Within HSE06 on r2SCAN+rVV10 geometries, wurtzite-structure AlN containing 8.33 at.% calcium and 8.33 at.% hafnium relative to total cations ((0001) thin film, in-plane biaxial strain +3%, one Al40Ca4Hf4N48 quasirandom supercell, homogeneous ferroelectric switching along the path through the planar h-BN-like configuration) is found to have a computed band gap (at the transition state) of 3.0 eV. layered hexagonal (held flat) AlN with Zn on 8.33% of the cation sites and Hf on 8.33% of the cation sites (clamped to the wurtzite phase's (0001) plane at -3% biaxial strain, one quasi-random Al40Zn4Hf4N48 cell) was studied in r2SCAN+rVV10 (remark: the same calculation in HSE06 missed its lab check), where its computed band gap (counting any defect levels) equals 2.7 eV. a bilayer of α-In2Se3-type Ga2Te3 (fourfold side up) on α-In2Se3-type Ga2Te3 (fourfold side down) in AbBcA BcAaB stacking (stacking listed bottom to top, anions in uppercase) was studied in HSE06 on r2SCAN+rVV10 geometries (remark: not checked against measurements; a layer's own planes slip at some shifts, so it may keep its form only by symmetry), where its computed band gap equals 0.6 eV. Within optB86b-vdW, a bilayer of SnSSe (Se-Sn-S from the bottom) on ZrSe2 in AbC BaC stacking (sites lettered from the bottom, anions in capitals, strained to a common lattice) (remark: not checked against measurements) is found to have a computed band gap of 0.3 eV. Within r2SCAN, antipolar orthorhombic (Pbca) HfO2 doped with 6.25 cat.% Er, charge-compensated by oxygen vacancies on 1.56% of the O sites (film constrained in plane to the (001) net of the polar phase, biaxially strained by -2%, own lowest-energy orientation, alloy modeled by one Hf30Er2O63 SQS) (remark: not checked against measurements; 4f levels left out) is found to have a computed band gap (counting any defect levels) of 4.4 eV. anatase TiO2 co-doped with 2 Zn and 4 Sb on Ti sites per 12 formula units (lowest arrangement found, stress-free, space group Cc) was studied in DD-PBE0 on r2SCAN+rVV10 geometries (remark: not checked against measurements), where its computed band gap equals 4.8 eV. Within HSE06 on r2SCAN+rVV10 geometries, a bilayer of H-MoSeTe (Se-Mo-Te from the bottom) in AbA BaB stacking (stacking listed bottom to top, anions in uppercase) (remark: not checked against measurements) is found to have a computed band gap of 1.0 eV. wurtzite GaN with Mg on 16.7% of the cation sites and Sn on 16.7% of the cation sites (stress-free, one quasi-random Ga32Mg8Sn8N48 cell) was studied in LDA (remark: the same calculation in HSE06 missed its lab check), where its computed band gap (counting any defect levels) equals 0.8 eV. Within HSE06 on r2SCAN+rVV10 geometries, (Ca, Sn)-codoped AlN in the rocksalt structure (4.17% and 4.17% of cation sites, respectively) (0 GPa, Al44Ca2Sn2N48 quasirandom supercell, single configuration) (remark: this method missed its lab check) is found to have a computed band gap (counting any defect levels) of 4.7 eV. cation-codoped polar orthorhombic ZrO2 containing La (6.25% of cation sites) and W (3.12% of cation sites) (0 GPa, Zr29La2WO64 quasirandom supercell, single configuration) was studied in LDA (remark: not checked against measurements), where its computed band gap (counting any defect levels) equals 2.6 eV. polar orthorhombic (Pca21) ZrO2 with Ga on 6.25% of the cation sites and compensating vacancies on 1.56% of the O sites (uniform cation-plane-crossing switching path through Pbcm (oxygen crosses), (111) film, ε_biax = +1%, one quasirandom Zr30Ga2O63 cell) was studied in HSE06 on r2SCAN+rVV10 geometries, where its computed band gap (at the transition state) equals 4.9 eV. wurtzite-structure GaN containing 16.7 at.% beryllium and 16.7 at.% germanium relative to total cations (0 GPa, Ga32Be8Ge8N48 quasirandom supercell, single configuration) was studied in HSE06 (remark: this method missed its lab check), where its computed band gap (counting any defect levels) equals 3.0 eV. Within HSE06 on r2SCAN+rVV10 geometries, TiO2:In,P (rutile, 1 In_Ti + 1 P_Ti in 16 f.u.) (most stable configuration found, cell and ions fully relaxed, Cm symmetry) (remark: not checked against measurements) is found to have a computed band gap of 3.4 eV. a parallel bilayer of CdI2-type CaCl2 in AbC AbC stacking (stacking listed bottom to top, anions in uppercase) was studied in optB86b-vdW (remark: not checked against measurements), where its computed band gap equals 5.5 eV. Within HSE06 on r2SCAN+rVV10 geometries, monolayer GaS on a polar monolayer of CuGaP2Se6 (√3×√3 on 1×1 cells, rotated by 30°, the polar layer strained to fit, the polar layer's dipole away from GaS, which lies on its side without the Cu) (remark: not checked against measurements) is found to have a computed band gap of 2.0 eV. NaCl-type CaO with 8 Be substituted for Ca per 16 formula units (single SQS, zero stress, space group P1) was studied in DD-PBE0 on r2SCAN+rVV10 geometries (remark: not checked against measurements; the rock-salt cell is probably only metastable; the rock-salt cell is partly reconstructed), where its computed band gap equals 6.6 eV.